Computed values

TiBr4* + SiI3* → TiBr3* + SiBrI3* step on the (111) surface of C54-phase TiSi2 with Si termination
functional: RPBE//rev-vdW-DF2
remark: further bonds break past the saddle
Ea relative to separately adsorbed reactants: 0.89 eV

reaction Al(CH3CH(CH2)CH3)2(iPr-amd)* → Al(CH3CH(CH2)CH3)2* + iPr-amd* on Al/Ni-terminated NiAl(110), iPr-amd: N,N'-diisopropylacetamidinate
functional: r2SCAN+rVV10//rev-vdW-DF2
remark: the same calculation in rev-vdW-DF2 missed its lab check; a much lower path may exist; only an estimate, as no saddle converged
intrinsic activation energy of the surface step, from the adsorbed reactant: 1.43 eV
transition-state energy relative to the gas-phase reactant: 0.26 eV

La/Na-substituted SrTiO3 in the perovskite structure (1 Sr-site La and 1 Sr-site Na per 4 f.u.), lowest arrangement found, stress-free, space group P1
functional: r2SCAN+rVV10
remark: not checked against measurements; its symmetry isn't settled
O contribution to the valence band maximum: 0.98
normalized projection of the CBM onto Ti atoms: 0.93

t-ZrO2 (space group P42/nmc) co-doped with 6.25% Ga and 6.25% Sc on cation sites plus 3.12% compensating V_O per O site, stress-free, one quasi-random Zr28Ga2Sc2O62 cell
functional: r²SCAN
remark: the same calculation in r2SCAN+rVV10 missed its lab check
mean static k value at fixed strain: 31.5
lowest principal low-frequency permittivity at constant strain, electronic plus ionic: 26.8
middle principal static relative permittivity at fixed strain: 32.3
largest principal static relative permittivity ε^S: 35.3

ferroelectric orthorhombic HfO2, C on the Hf site (C_Hf)
functional: HSE06
distance between C and its nearest neighbor O in the -4 charge state: 1.29 Å
off-center displacement of C (charge state -4): 2.02 Å

bond-breaking step SiH4* → SiH3* + H* on chlorine-precovered molybdenum (110), 8.9 Cl nm⁻², 1.12 nm² cell
functional: r2SCAN+rVV10//rev-vdW-DF2
remark: the same calculation in rev-vdW-DF2 missed its lab check on clean surfaces' barriers; the layer rearranges into a higher form than its reference, and a lower one may exist; the barrier may be far too high, as the top wasn't joined to the reactant; getting through the layer probably has a higher barrier; no saddle, as the path falls straight to the products
energy at the proposed path's maximum minus that of the non-interacting adsorbed products: 0.36 eV
top of the proposed energy profile, with the gas-phase reactant as the zero of energy: 0.03 eV

bare Ru(0001), surface Ru atom (bonded to 9 Ru, and to Si and Cl of the adsorbate; 0.2 Å above the adsorbate-free surface's top heavy atom; one of 3 alike) beside reacted Si2Cl6 (split into ClSi (on Ru), 3 × Cl (on Ru) and Cl2Si (on Ru)), coverage 0.99 per nm²
functional: PBEsol ΔSCF on r2SCAN+rVV10 geometries
remark: its lab check passed, but had no case like this; other products may be lower
EB(Ru 3d5/2) (EF = 0, calibrated to one experimental line): 279.74 eV
Ru 3d5/2 CLS relative to the substrate component: -0.25 eV

YMgAl (No. 189), r2SCAN structure
functional: r2SCAN+SOC
⟨vF⟩: 4.47 ×10⁵ m/s

the gas-phase dissociative ionization e⁻ + RuHF2 → RuHF + F⁺ + 2 e⁻
functional: B2GP-PLYP-D3(BJ)//ωB97X-D3(BJ)
remark: not checked against measurements; a ground state's spin is unsure
thermochemical threshold Eth(0 K): 22.15 eV

O vacancy near the interface of HfO2/SiO2 on Si(001), 0.1 Å into the amorphous SiO2 from interface 1, the upper (001) face of Si against SiO2, at a site bonded to 2 Si
functional: TASK
remark: one site in one model; shallow levels aren't counted
thermodynamically stable charge state across the entire band gap of Si: 0.00 e

the gas-phase dissociative ionization e⁻ + BMe2Cl → BMe2 + Cl⁺ + 2 e⁻
functional: r2SCAN-D4//ωB97X-D3(BJ)
remark: not checked against measurements
thermochemical threshold Eth(0 K): 18.25 eV

am-InGaZnO4, Ga atom (bonded to 4 O at 1.82 to 1.88 Å) (the higher in coupling of 2 such), defect-free, quenched sample 1
functional: r²SCAN
remark: such values missed their lab check; a learned potential made the glass
C_Q (e²qQ/h) of ⁷¹Ga: 14.3 MHz
quadrupole asymmetry parameter η: 0.67

oxygen vacancy near the a-HfO2/a-In2O3 interface, 6.5 Å into the amorphous In2O3 from interface 2, total charge +1, reaction: H in the O vacancy → the vacancy + H on a nearby anion
functional: r2SCAN + harmonic transition-state theory
remark: one path at one site in one model; only H's modes are counted; no tunnelling; not checked against measurements
factor by which the forward reaction is faster with hydrogen than with deuterium at 125 °C: 1.7
factor by which the forward reaction is faster with hydrogen than with deuterium at 400 °C: 1.5
reverse H/D kinetic isotope effect at 125 °C: 5.5
reverse H/D kinetic isotope effect at 400 °C: 2.8

gaseous SnCl3(OEt)⁺, doublet, cation of: trichloro(ethoxo)tin
functional: ωB97X-D3(BJ)
remark: the ion is at best metastable
distance from the Sn centre to the nearest ligand Cl atom: 2.235 Å
longest center-to-ligand Sn–Cl distance: 2.251 Å
Sn–O separation: 2.116 Å
smallest angle between two Sn–Cl bonds at the same Sn atom: 115 °
∠(Cl–Sn–Cl)_max: 119 °
minimum Cl-Sn-O angle: 99 °

the gas-phase reaction Ru(PhEt)(C4H6) → Ru(PhEt) + butadiene, C4H6: butadiene, PhEt: ethylbenzene
functional: PBE0-D3(BJ)
shortest Ru-C distance to the leaving ligand in the reactant: 2.119 Å
longest Ru-C bond length to the leaving ligand in the reactant: 2.154 Å
summed Wiberg-Mayer bond order to the departing ligand: 2.00
QTAIM charge of the leaving ligand in the reactant: -0.46 e
electronic dissociation energy to unrelaxed fragments: 552 kJ mol⁻¹

non-crystalline SiO2 with 4.1 surface OH groups per square nanometer, reaction O-H* + Ru(chd)(CO)3 → O-Ru(CO)3(chd·H)* (Ru(chd)(CO)3 = tricarbonyl(1,3-cyclohexadiene)ruthenium) at a full inhibitor layer of butylphosphonic acid (bound by BuPO3H2 + OH* → PC4H10O3* + H2O; 3.4 per nm²), 1.45 nm² cell, gas at 10 Pa
functional: transition-state theory on optB88-vdW//r2SCAN+rVV10
remark: not checked against measurements; from a constrained structure, not a true saddle; one patch of a glass that a learned potential made; the final products' energy is unknown; the slab has a lower form; with estimated vibrations
common logarithm of the net per-site reaction rate in s⁻¹ at 150 °C, competition from other reactions ignored: -52.7
common logarithm of the net per-site reaction rate in s⁻¹ at 250 °C, competition from other reactions ignored: -43.0
common logarithm of the net per-site reaction rate in s⁻¹ at 350 °C, competition from other reactions ignored: -36.3

amorphous In-Zn oxide (In:Zn = 1:1), In atom (bonded to 5 O; to 6 O without the defect; 2.57 Å from the defect) at an O vacancy (charge +2; the missing O was bonded to 3 In and 1 Zn; nearest metals Zn at 2.1 Å, In at 2.4 Å, In at 2.6 Å, In at 2.7 Å and Zn at 2.8 Å)
functional: r²SCAN
remark: not checked against measurements; a learned potential made the glass; without the cell's charged background, about 0.2 eV higher per unit of positive charge; with the core hole its sign may differ
initial-state ΔBE(In 1s) vs. the In mean in the defect-free film: 0.06 eV
In 1s binding energy shift in the initial-state approximation, relative to the same atom without the defect: 0.27 eV

amorphous Ga2O3, O atom (bonded to 3 Ga; 2.84 Å from the defect) at an O vacancy holding one H (charge -1; as H on metal; the missing O was bonded to 4 Ga; nearest metals Ga at 1.2 Å, Ga at 1.5 Å, Ga at 3.2 Å, Ga at 3.4 Å and Ga at 3.4 Å)
functional: r²SCAN
remark: not checked against measurements; a learned potential made the glass; metals trap two of the electrons, and in HSE06 such forms are almost never as stable as charge +1; without the cell's charged background, about 0.2 eV higher per unit of positive charge; with the core hole its sign may differ
initial-state ΔBE(O 1s) vs. the O mean in the defect-free film: 0.29 eV
O 1s binding energy shift in the initial-state approximation, relative to the same atom without the defect: -0.12 eV

gaseous Ir(NO), name: nitrosyliridium
functional: ωB97X-D3(BJ)
harmonic frequency ω_1 (of 4 modes, lowest first): 362 1/cm
harmonic frequency ω_2 (of 4 modes, lowest first): 363 1/cm
harmonic frequency ω_3 (of 4 modes, lowest first): 728 1/cm
harmonic frequency ω_4 (of 4 modes, lowest first): 1975 1/cm

Si (No. 227), struck Si lattice atom, bonded to 4 Si, 144-atom cell at 0 K, kicked about 3° off [-3-1-1], 57° from pointing at a bonded neighbour, on a line that passes 0.2 Å from the Si atom 4.5 Å ahead, one trajectory after a recoil of 22.6 eV
functional: RPBE on r2SCAN geometries
remark: not checked against measurements
excess potential energy ΔE_pot over the pristine lattice at the trajectory's highest-energy snapshot: 16.56 eV

non-crystalline Al2O3 with 7.2 surface OH groups per square nanometer, inhibitor layer of (dimethylamino)dimethyl(3,3,3-trifluoropropyl)silane (bound by SiMe2(C2H4CF3)(NMe2) + H* → SiC5H10F3* + C2H7N), 1.11 nm² cell
functional: r2SCAN+rVV10
remark: this method missed its lab check on layers' densities and losses; one patch of a glass that a learned potential made; the slab has a lower form
reaction energy per added molecule from 0 to 0.9 per nm²: -1.32 eV
reaction energy per added molecule from 0.9 to 1.8 per nm²: -1.34 eV
reaction energy per added molecule from 1.8 to 2.7 per nm²: -0.75 eV

GaAs (F-43m) with a substitutional silicon concentration of 1.4×10²¹ cm⁻³ (6.25% of the gallium sublattice), periodic array of neutral dopants, at the undoped r2SCAN lattice, no spin-orbit coupling
functional: r²SCAN
remark: not checked against measurements
rigid-band EF − E_CBM of the pure host at equal electron concentration: 0.879 eV
g(EF) of the undoped host in the rigid-band model at equal electron concentration: 7.6e+21 per eV per cm³

gas-phase silylation Ir(CH2CHCHCH2)Cp + SiH4 → Ir(CH2CHCHCH2)(SiH3) + CpH
functional: PBE0-D3(BJ)//ωB97X-D3(BJ)
remark: not checked against measurements
ΔrH(298 K): 197.0 kJ mol⁻¹

wurtzite GaN, P on the N site (P_N), charge 0, atom: N with 4 Ga at 1.93 to 1.95 Å, 3.3 Å from the defect
functional: HSE06 ΔSCF on r2SCAN geometries
remark: such values missed their lab check
N 1s binding energy shift with respect to the pristine bulk: -0.06 eV